First-principles data

When Mn_Ga in indium gallium zinc oxide in R3m, #160 is calculated with r²SCAN with HSE06 band edges (remark: a further charge may be stable; this method missed its lab check), the lowest stable charge is 0.00 e.